Simulation summary

* a single Ru adatom on W(110) with Cu in a quarter of its top layer: transition-state theory on r2SCAN+rVV10 (remark: not checked against measurements; the added element's arrangement is assumed; the prefactor is assumed, and may be tenfold off) surface exchange rate per path for the adatom at 25 °C 1.8e-08 s⁻¹, surface exchange rate per path for the adatom at 100 °C 0.00020 s⁻¹, surface exchange rate per path for the adatom at 250 °C 8.2 s⁻¹, surface exchange rate per path for the adatom at 400 °C 3000 s⁻¹
* single Cu adatom on Cu(100) with the in-plane lattice compressed by 1.5% in both directions: transition-state theory on r2SCAN+rVV10 (remark: not checked against measurements; the prefactor is assumed, and may be tenfold off) surface exchange rate per path for the adatom at 25 °C 3e-06 s⁻¹, surface exchange rate per path for the adatom at 100 °C 0.013 s⁻¹, surface exchange rate per path for the adatom at 250 °C 180 s⁻¹, surface exchange rate per path for the adatom at 400 °C 35000 s⁻¹
* lone Ir adatom on an Ga-doped Ir(111) surface (1/4 of top-layer sites substituted): transition-state theory on RPBE with r2SCAN+rVV10's prefactor (remark: not checked against measurements; the added element's arrangement is assumed; the prefactor is assumed, and may be tenfold off) surface exchange rate per path for the adatom at 25 °C 450 s⁻¹, surface exchange rate per path for the adatom at 100 °C 43000 s⁻¹, surface exchange rate per path for the adatom at 250 °C 7.6e+06 s⁻¹, surface exchange rate per path for the adatom at 400 °C 1.4e+08 s⁻¹
* isolated Ru adatom on Mo(110) with 25% Ag in the top layer: transition-state theory on RPBE with r2SCAN+rVV10's prefactor (remark: not checked against measurements; the adatom is metastable, as it's lower once it enters or rearranges the surface; the added element's arrangement is assumed; the prefactor is assumed, and may be tenfold off) surface exchange rate per path for the adatom at 25 °C 5e-07 s⁻¹, surface exchange rate per path for the adatom at 100 °C 0.0031 s⁻¹, surface exchange rate per path for the adatom at 250 °C 63 s⁻¹, surface exchange rate per path for the adatom at 400 °C 16000 s⁻¹
* a single Mo adatom on Co(0001) with Au in a quarter of its top layer: transition-state theory on r2SCAN+rVV10 with RPBE's prefactor (remark: not checked against measurements; functionals disagree on its spin; the added element's arrangement is assumed; the prefactor is assumed, and may be tenfold off) surface exchange rate per path for the adatom at 25 °C 4.2e-09 s⁻¹, surface exchange rate per path for the adatom at 100 °C 7.3e-05 s⁻¹, surface exchange rate per path for the adatom at 250 °C 5.0 s⁻¹, surface exchange rate per path for the adatom at 400 °C 2400 s⁻¹
* lone tungsten adatom on a pseudomorphic Ti monolayer film on Ta(110): transition-state theory on PBEsol (remark: not checked against measurements; the program warned about an electronic state; the added element's arrangement is assumed; the prefactor is assumed, and may be tenfold off) surface exchange rate per path for the adatom at 25 °C 1700 s⁻¹, surface exchange rate per path for the adatom at 100 °C 130000 s⁻¹, surface exchange rate per path for the adatom at 250 °C 1.8e+07 s⁻¹, surface exchange rate per path for the adatom at 400 °C 2.8e+08 s⁻¹